| crystal | symmetry | system | functional | remark | result |
|---|---|---|---|---|---|
| a-InGaZnO (In:Ga:Zn = 2:1:1) | - | In atom (bonded to 5 O; 3.67 Å from the defect) at an O vacancy holding two H (charge +2; as one H on metal and a hydroxyl; the missing O was bonded to 2 In and 2 Zn; nearest metals Zn at 1.9 Å, In at 2.2 Å, In at 2.2 Å, Zn at 2.6 Å and Zn at 3.5 Å) | LAK on r2SCAN geometries | such values missed their lab check, which had only other elements; a learned potential made the glass | nuclear quadrupole interaction constant C_Q(¹¹⁵In) 180 MHz |
| reaction CH3OH* + Cl* → CH3O* + HCl* on the Rh(111) surface | - | - | RPBE//rev-vdW-DF2 | not checked against measurements | reaction energy relative to isolated adsorbed species, without coadsorbate interactions 1.33 eV |
| underdense amorphous InGaZnO4 of density 5.53 g/cm³ | - | O atom (neighbours Ga at 1.88 Å (which has 4 O), Zn at 1.91 Å (5 O), In at 2.06 Å (5 O); 2.45 Å from the defect) at an O vacancy holding one H (charge -1; as H on metal; the missing O was bonded to 1 In, 1 Ga and 2 Zn; nearest metals Zn at 1.9 Å, Ga at 1.9 Å, In at 2.3 Å, Zn at 2.4 Å and Ga at 3.5 Å) | LAK on r2SCAN geometries | such values missed their lab check; a learned potential made the glass; it may ionize in a larger cell; metals trap two of the electrons, and in HSE06 such forms are almost never as stable as charge +1 | electric quadrupole coupling constant C_Q of the O-17 nucleus 5.55 MHz; quadrupolar asymmetry parameter ηQ 0.18 |
| (101) surface of α-cristobalite SiO2 with a single-silanol density of 4.9 nm⁻² | - | C atom (in C7H13HfN2; bonded to H, 2 C and Hf; one of 5 alike) of the adsorbed product of the step O-Hf(C5H5)(NMe2)2* + NH3 → O-Hf(C5H5)(NH2)(NMe2)* + HNMe2 (earlier: HfCp(NMe2)3 binds at O-H and loses NMe2 as HNMe2), coverage 0.61 × 10¹⁴ cm⁻² | PBEsol ΔSCF on r2SCAN+rVV10 geometries | not checked against measurements; the product may have lower forms | C 1s binding energy shift relative to C bonded to H, 2 C and Hf in gas-phase HfCp(NMe2)3 0.62 eV |
| monoclinic zirconia | #14 | substitutional tungsten on the zirconium site (WZr), most stable geometry for each charge state | HSE | the supercell may bias an open shell's anisotropy; not checked against measurements | formation energy relative to the unstrained crystal at -1.5% hydrostatic volume strain, defect charge 0 -60 meV; formation energy relative to the unstrained crystal at +1.5% hydrostatic volume strain, defect charge 0 67 meV; change in defect formation energy at -2% biaxial strain in the (001) plane for charge state 0 -106 meV; change in defect formation energy at +2% biaxial strain in the (001) plane for charge state 0 80 meV; strain-induced shift in formation energy for charge state q = 0, uniaxial stress along [100], ε = -1% -9 meV; strain-induced shift in formation energy for charge state q = 0, uniaxial stress along [100], ε = +1% 11 meV |
| bare Cu(111) substrate | - | ordered monolayer of the thiol C11H25NS (R-SH → RS* + ½ H2, R = 11-aminoundecyl), packing density 3.64 molecules/nm², 1 per supercell | r2SCAN+rVV10 on rev-vdW-DF2 geometries | not checked against measurements; without the metal adatoms that real thiolates bind | reaction energy per molecule relative to the uncoated surface and gas-phase molecules (negative = favorable) -2.39 eV |
| gas-phase dissociative ionization e⁻ + Sb(vinyl)Cl2 → SbCl2 + C2H3⁺ + 2 e⁻ | - | - | ωB97M-V//ωB97X-D3(BJ) | not checked against measurements | thermodynamic threshold energy at 0 K 11.26 eV |
| amorphous In-Ga mixed oxide with a molar In-to-Ga ratio of 1:2 | - | Ga atom (bonded to 4 O; 3.58 Å from the defect) at an O vacancy (charge +2; the missing O was bonded to 2 In and 2 Ga; nearest metals In at 2.1 Å, Ga at 2.4 Å, Ga at 2.5 Å, In at 2.5 Å and Ga at 3.6 Å) | r²SCAN | not checked against measurements; a learned potential made the glass; without the cell's charged background, about 0.2 eV higher per unit of positive charge; with the core hole its sign may differ | initial-state chemical shift of the Ga 1s binding energy from its mean in the defect-free film 0.23 eV; initial-state contribution to the Ga 1s binding energy shift, referenced to the same atom with no defect present 0.15 eV |
| the gas-phase dissociative electron attachment e⁻ + TeH(SH) → TeH⁻ + SH | - | - | PBE0-D3(BJ)//ωB97X-D3(BJ) | not checked against measurements | thermodynamic threshold energy at 0 K 0.18 eV |
| a-InGaZnO (In:Ga:Zn = 2:1:3) | - | Ga atom (neighbours O at 1.84, 1.86 and 1.86 Å; nearest metal Zn at 3.02 Å; 1.82 Å from the defect) with the most spin in its sphere at an O vacancy (charge +1; the missing O was bonded to 1 In, 1 Ga and 2 Zn; nearest metals Ga at 1.8 Å, Zn at 2.2 Å, Zn at 2.3 Å, In at 2.5 Å and Zn at 3.5 Å) | r²SCAN | not checked against measurements; a learned potential made the glass; this method's Ga and In couplings were 30 to 70% too small in two measured radicals; the isotropic part lacks core polarization; this form is never the stable one in HSE06 | Ga-69 isotropic HFCC 1417 MHz; smallest-magnitude ⁶⁹Ga A-tensor principal value 1354 MHz; ⁶⁹Ga hyperfine coupling Ayy (intermediate-magnitude principal value) 1356 MHz; ⁶⁹Ga HFC tensor principal value of greatest magnitude 1540 MHz |
| gas-phase dissociative ionization e⁻ + ZrEt4 → ZrEt3⁺ (rearranged) + C2H5 + 2 e⁻ | - | - | PBE0-D3(BJ)//ωB97X-D3(BJ) | not checked against measurements | thermodynamic threshold energy at 0 K 7.70 eV |
| Ag(110) substrate with a pseudomorphic Ti coating | - | 3 ML thick | r2SCAN+rVV10 | - | work function (WF) 3.40 eV; nearest-neighbour distance between first-layer atoms and substrate Ag atoms 2.88 Å; abs(ms) per atom in the topmost layer, Hirshfeld partitioning 0.18 μB; top-layer d-band center, εd − EF 1.10 eV |
| gas-phase dissociation Ru(allyl)2 → Ru(allyl) + allyl | - | - | B2GP-PLYP-D3(BJ)//ωB97X-D3(BJ) | not checked against measurements; a ground state's spin is unsure | bond dissociation energy at 0 K 3.33 eV |
| silicon | - | substitutional carbon adjacent to interstitial hydrogen (C_{Si}–H_{i}), most stable geometry for each charge state | DD-r2SCAN | - | (0/1+) thermodynamic transition level above the valence band edge 0.13 eV; rate of change with pressure of ET − EV for the (+1/0) level -2 meV/GPa; shift per unit pressure of the (+1/0) trap depth measured from the conduction band edge, EC − ET -15 meV/GPa |
| bare Ru(0001) | - | O atom (in C3NiO3; bonded to C; O-C 1.17 Å; one of 2 alike) of the adsorbed product of the step Ni(CO)4 → Ni(CO)3* + CO*, coverage 0.99 per nm² | r2SCAN+rVV10 | the product may have lower forms | height along the surface normal, measured from the adsorbate-free slab's topmost heavy atom 3.1 Å |
| m-hafnium oxide | - | substitutional copper on the hafnium site (CuHf), charge -1, spin 1, about C1 symmetry, nucleus: Cu with 6 O at 1.92 to 2.31 Å, part of the defect and with the most spin | r2SCAN on HSE06 geometries | the ground state is unsure | site spin magnetisation (Voronoi-cell integration) 0.976 electrons |
| bond-cleaving attack of HF, accompanied by AcOH, on the Si–N bond of the Si3N4 cluster model Si(NH2)3-N(SiH3)2 in water | - | explicit solvation by 3 extra waters, 1 molar etchant in preassociated form, associative channel | ωB97M-V/SMD//B3LYP-D4 | this method missed its lab check; probably overstates the barrier, as another protonated group would leave first; another path, with a much lower barrier, may be taken instead; ωB97M-V's Si-N barriers are far below those from measured etch rates | gas-phase electronic energy component of the Gibbs free energy of activation at 25 °C 87.0 kJ/mol; continuum solvation component of the Gibbs free energy barrier at 25 °C -3.1 kJ/mol; zero-point vibrational energy (ZPVE) contribution to the Gibbs energy of activation at 25 °C -4.4 kJ/mol; ΔH‡_thermal (25 °C, excl. ZPE) -2.6 kJ/mol; −TΔ‡S (25 °C) 5.7 kJ/mol |
| rutile magnesium fluoride | #136 | substitutional germanium on the magnesium site (GeMg) | G0W0 from r2SCAN + r2SCAN relaxation energies | an unsure finite-size correction; the host's gap may be too narrow; not converged with the cell's size; not checked against measurements | (0/2+) thermodynamic transition level above the valence band edge 6.16 eV |
| gaseous V(vinyl)Cl3 | - | name: trichloro(vinyl)vanadium | PBE0-D3(BJ)//ωB97X-D3(BJ) | not checked against measurements | vertical IP 8.86 eV; ionization energy (adiabatic, cation rearranged) 8.44 eV; vertical electron affinity (VEA) 2.93 eV; electron affinity E(optimized neutral) − E(optimized anion) 3.37 eV; negative-ion vertical detachment energy 3.79 eV |
| CH3C(CH)NCCH on the mixed cobalt/silicon-terminated CoSi (100) surface | - | - | optB88-vdW//rev-vdW-DF2 | the same calculation in rev-vdW-DF2 missed its lab check | formation energy relative to CH4(g), NH3(g) and H2(g) 5.76 eV |
| a-InGaZnO (In:Ga:Zn = 2:1:2) | - | Zn atom (bonded to 4 O; 3.64 Å from the defect) at interstitial H (charge -1; as H on metal; nearest metals Zn at 1.6 Å, In at 2.0 Å, Zn at 2.8 Å, Zn at 3.5 Å and Zn at 3.6 Å) | r²SCAN | not checked against measurements; a learned potential made the glass; usually not the lowest form at this charge; without the cell's charged background, about 0.2 eV higher per unit of positive charge; with the core hole its sign may differ | initial-state chemical shift of the Zn 1s binding energy from its mean in the defect-free film -0.03 eV; initial-state contribution to the Zn 1s binding energy shift, referenced to the same atom with no defect present -0.14 eV |
| alpha-aluminum fluoride | - | interstitial hydrogen (H_{i}) | r2SCAN with HSE06 band edges | the host's gap may be too narrow | (0/1+) thermodynamic transition level above the valence band edge 6.64 eV; (0/1+) thermodynamic transition level below the conduction band edge 3.87 eV; (1-/0) thermodynamic transition level above the valence band edge 8.03 eV; (1-/0) thermodynamic transition level below the conduction band edge 2.49 eV |
| monoclinic (P21/c) Hf0.5Zr0.5O2 with La on 6.25% of the cation sites and F on 3.12% of the anion sites | - | stress-free, one quasi-random Hf15Zr15La2O62F2 cell | r²SCAN | not checked against measurements | smallest of the three pseudocubic lattice parameters 5.191 Å; length of the middle pseudocubic axis 5.226 Å; length of the longest pseudocubic cell edge 5.363 Å |
| 4H-SiC | P63mc | B on C's site next to Cl on C's site, 4H polytype, charge +2, Cs symmetry, local vibrational mode: the only one, mainly a stretch of Si-B | r²SCAN | may lie within the host's longitudinal optical band | fractional contribution of the defect's boron atom to the kinetic energy of the mode 0.59; mode KE fraction on one Si (1.85 Å from defect B) 0.13; inclination to the c axis of the motion of the boron atom in the defect 30 deg |